First-principles data

Task: estimate the transition-state theory on r²SCAN+rVV10 result for the reaction Mo(CO)6 → Mo(CO)5* + CO at a full inhibitor layer of butyltrihydroxysilane (bound by Si(nBu)(OH)3 + H* → SiC4H11O2* + H2O; 2.8 per nm²) on amorphous SiO2 film surface with an areal OH density of 4.1/nm² (1.45 nm² supercell, gas pressure 10 Pa) (remark: not checked against measurements; from a constrained structure, not a true saddle; one patch of a glass that a learned potential made; the slab has a lower form; with estimated vibrations).
Answer: log10(ν / s⁻¹) of the reaction out of the adsorbed state at 250 °C 12.1 and log10 of the rate constant from the adsorbed state in s⁻¹ at 250 °C -5.2

Task: estimate the HSE06 on r²SCAN geometries result for an O atom (bonded to 1 In and 3 Ga at 1.93 to 2.44 Å) in non-crystalline InGaZnO4 formed by cooling at 270 kelvin per picosecond (quenched, defect-free, sample ID 4) (remark: such values missed their lab check; a learned potential made the glass).
Answer: C_Q (e²qQ/h) of ¹⁷O -3.56 MHz

Task: estimate the RPBE//rev-vdW-DF2 result for the dissociation step *CH2NH → *CH2 + *NH on the (0001) facet of Co (remark: not checked against measurements).
Answer: reaction energy with each species adsorbed separately -0.24 eV

Task: estimate the ωB97M-V//ωB97X-D3(BJ) result for the gas-phase dissociative electron attachment e⁻ + Sn(OtBu)4 → Sn(OtBu)3⁻ + OtBu (remark: not checked against measurements).
Answer: thermochemical threshold at 0 K 0.39 eV

Q: What does r2SCAN meta-GGA give for an O atom (bonded to 1 In and 2 Ga; 2.31 Å from the defect) at an O vacancy holding two H (charge +2; as one H on metal and a hydroxyl; the missing O was bonded to 1 In and 2 Ga; nearest metals Ga at 1.8 Å, Ga at 1.9 Å, In at 2.4 Å, Ga at 3.4 Å and In at 3.8 Å) in amorphous In-Ga-O with In:Ga = 1:1 (remark: such values missed their lab check; a learned potential made the glass)?
A: The C_Q (e²qQ/h) of ¹⁷O is 4.31 MHz and the asymmetry parameter η of the electric field gradient tensor is 0.81.

Q: What does r2SCAN meta-GGA give for an O atom (bonded to 3 Ga; 3.76 Å from the defect) at an O vacancy holding one H (charge +1; as H on metal; the missing O was bonded to 4 Ga; nearest metals Ga at 1.8 Å, Ga at 2.1 Å, Ga at 2.2 Å, Ga at 2.3 Å and Ga at 3.4 Å) in amorphous-phase Ga2O3 (remark: such values missed their lab check; a learned potential made the glass)?
A: The C_Q (e²qQ/h) of ¹⁷O is 5.66 MHz and the asymmetry parameter η of the electric field gradient tensor is 0.35.

Q: What does r2SCAN meta-GGA give for Ga-substituted ZnO (P63mc, Zn-site dopant fraction 1.39%, dopant density 5.9×10²⁰ cm⁻³) (neutral dopants on a regular lattice, r2SCAN cell of the dopant-free crystal, SOC off) (remark: not checked against measurements)?
A: The free-electron-to-donor ratio n/ND is 1.

Q: What does r²SCAN on r²SCAN+rVV10 geometries give for the adsorbed product of the step O-H* + SiMe3(NMe2) → O-SiMe3* + HNMe2 on (OH + H)/Si(100)-(2×1) (one pair per dimer, all OH on one side of the row) (surface concentration Γ = 0.85 nm⁻²) (remark: the product may have lower forms)?
A: The change in vacuum level on adsorption (after minus before) is -0.13 eV.

Task: estimate the PBEsol ΔSCF on r²SCAN+rVV10 geometries result for a surface Si atom (bonded to H, 3 Co and 3 Si; 0.1 Å below the adsorbate-free surface's top heavy atom) beside reacted SiH3(NiPr2) (split into C6H16NSi (on Co and Si) and H (on Co and Si)) on bare CoSi2(111), ending in a Si-Co-Si trilayer (coverage 0.91 per nm²) (remark: its lab check passed, but had no case like this; other products may be lower).
Answer: binding energy Eb of the silicon 2p3/2 level with respect to the Fermi energy after calibration to one experimental line 99.29 eV and Si 2p3/2 binding energy shift relative to the substrate peak -0.29 eV

Q: What does r²SCAN+SOC give for Mo3Cu2Se4 in P-1 (r2SCAN-optimized geometry with lattice parameters a < b < c)?
A: The ⟨vF⟩ is 1.53 ×10⁵ m/s.

Q: What does r2SCAN meta-GGA give for an O atom (bonded to 2 In, 1 Ga and 1 Zn; 3.08 Å from the defect) at an O vacancy holding one H (charge -1; as H on metal; the missing O was bonded to 4 In; nearest metals Ga at 1.7 Å, In at 1.7 Å, In at 1.8 Å, In at 3.2 Å and Zn at 3.6 Å) in a-In–Ga–Zn–O with cation ratio In:Ga:Zn = 4:1:1 (remark: such values missed their lab check; a learned potential made the glass; it may ionize in a larger cell; metals trap two of the electrons, and in HSE06 such forms are almost never as stable as charge +1; the sign means little, as η is near 1)?
A: The C_Q (e²qQ/h) of ¹⁷O is 1.26 MHz and the asymmetry parameter η of the electric field gradient tensor is 0.99.

Q: What does CCSD(T)//PBE0-D3(BJ) give for the gas-phase reaction WH2Cp2 → WHCp2 + H (remark: not checked against measurements)?
A: The ΔHr(T = 298 K) is 312.8 kJ mol⁻¹.

Q: What does r2SCAN meta-GGA give for an O atom (bonded to 3 In and 1 Ga at 1.87 to 2.25 Å) in a-In–Ga–Zn–O with cation ratio In:Ga:Zn = 10:1:1 (quenched, defect-free, sample ID 1) (remark: such values missed their lab check; a learned potential made the glass)?
A: The C_Q (e²qQ/h) of ¹⁷O is 1.74 MHz and the asymmetry parameter η of the electric field gradient tensor is 0.64.

Task: estimate the RPBE on rescaled rev-vdW-DF2 geometries result for P in place of one Rh atom 3.7 Å below the Rh(100) surface (remark: the same calculation in rev-vdW-DF2 missed its lab check on pure metals).
Answer: reaction energy of P-for-Rh substitution by PH3 gas, with 3/2 H2(g) and solid Rh as by-products 0.11 eV

Q: What does LC-ωPBE-D3(BJ)/SMD//B3LYP-D4 give for the aqueous etch step in which H3PO4 breaks the Si-O bond of the Zr-silicate cluster Si(OH)3-OZr(OH)3 (extra explicit waters: 3, etchant: 1 M, mechanism: associative) (remark: this method missed its lab check; includes the metal's uptake of water; the metal may hold too few waters; forms with a further bridge, which can be much lower, were left out)?
A: The ΔGRC relative to isolated reactants (T = 25 °C) is -59.0 kJ mol⁻¹, the ΔG‡(TS1) vs. separated reactants (Si–O formation, 25 °C) is -3.0 kJ mol⁻¹, the free energy ΔG of the reaction intermediate referenced to infinitely separated reactants (adduct, 25 °C) is -7.8 kJ mol⁻¹, the G(TS2) − G(separated reactants) for the Si–O bond-breaking step at 25 °C is 10.5 kJ mol⁻¹ and the G(product complex) − G(separated reactants) at 25 °C is -19.9 kJ mol⁻¹.

Task: estimate the RPBE result for C at a Σ = 11 (113)[1-10] symmetric tilt GB in body-centred cubic Mo (one solute per 0.99 nm² of boundary area) (remark: only its sign in r2SCAN was checked against measurements).
Answer: Δ(2γ_int) per solute atom in the Rice-Wang model, solute at its most stable site on either fracture surface (negative = embrittling) 0.60 eV